Simulation summary

CCdSeZr in P3m1 was studied in PET-OMAD-S+D3(BJ) (machine-learned potential), where its ΔHf equals 0.23 eV/atom.

Cd2MgSe3 in I-4m2 was studied in DFT-PBEsol, where its a equals 4.282 Å, its unit-cell edge length c equals 18.00 Å, its density equals 4.889 g/cm3 and its average nearest-neighbour interatomic distance equals 2.603 Å.

Ba2SrTi3O9 in Amm2 was studied in rigid-ion Morse (force field) (remark: doubtful), where its Voigt–Reuss–Hill shear modulus equals 89.34 GPa, its Hill Young's modulus EH equals 226.9 GPa, its Voigt-Reuss-Hill Poisson ratio ν_VRH equals 0.270, its polycrystalline longitudinal sound velocity equals 7.041 km s⁻¹, its transverse elastic wave velocity in the polycrystal equals 3.952 km s⁻¹ and its θD^el equals 563.0 K.

Within DFT (LDA), Co3Fe4Pd in Im-3m is found to have a magnetization M of 2.02 μB/atom.

MoFeIn in I4mm (on the lattice of MoFeAl) was studied in DFT-PBE, where its magnetization M equals 0.33 μB/atom.

ordered CuIn0.5Ga0.5Se2 in I-42m (ε_[001] = +0.75%, uniaxial) was studied in DFT-PBE, where its a equals 5.771 Å, its unit-cell edge length c equals 11.59 Å, its density equals 5.402 g/cm3, its average nearest-neighbour interatomic distance equals 2.473 Å, its shortest In–neighbor distance in the first coordination shell equals 2.652 Å and its distance from indium to the furthest atom in its first coordination sphere equals 2.652 Å.

Within SevenNet-0 (machine-learned potential), NiCuIn in P3m1 is found to have a second-order elastic constant C11 of 161.4 GPa, a second-order elastic constant C12 of 121.2 GPa, a second-order elastic constant C13 of 100.2 GPa, a second-order elastic constant C33 of 183.3 GPa and a second-order elastic constant C44 of 2.75 GPa.

Within PET-OMAD-S (machine-learned potential), HfNbO8Zr2 in P-4m2 (-0.75% (001) biaxial strain) is found to have an E_strain of 2.273 meV per atom and a mean biaxial stress (tension positive) of -4.500 GPa.

PbS2Zn in R3m was studied in PET-OMat-S (machine-learned potential) (remark: without LO-TO splitting), where its highest phonon wavenumber at q = 0 (without LO–TO splitting) equals 292 cm^-1.

Within AM05, cubic gallium antimonide is found to have a volume of 29.2 Å3/atom.

Within GW (G0W0@PBE), rhombohedral CsGeBr3 in R3m (+2% biaxial strain in the (0001) plane, other dimensions held) is found to have a calculated band gap of 2.99 eV.

ordered AgCd0.5Mg0.5 in P4/mmm was studied in DFT (LDA) (remark: doubtful: it includes the strain energy of another functional's geometry), where its ΔHf equals -0.15 eV/atom.

MoSeTe in P-6m2 (+2.25% (0001) biaxial strain) was studied in DFT-PBEsol (remark: doubtful: the gap is so narrow that the bands may be inverted), where its mh* (harmonic average over directions) equals 0.792 m_e.

AuAgMg2 in Fm-3m was studied in PBE+D3(BJ), where its calculated band gap equals 0.00 eV.

GaBNSb in P-6m2 was studied in PBE+D3(BJ) (remark: without LO-TO splitting), where its highest phonon wavenumber at q = 0 (without LO–TO splitting) equals 902 cm^-1.

CoCuNi in C2 (-4.5% (010) biaxial strain) was studied in r2SCAN+rVV10, where its mean density of states in a window of roughly ±0.2 eV centred on EF equals 0.811 states/eV per atom, its DOS spin polarization near EF equals -66.17 % and its maximum local spin moment equals 1.894 μ_B.